First-principles data

K2S [Pnma] | hybrid DFT (HSE06) | theoretical band gap 3.4 eV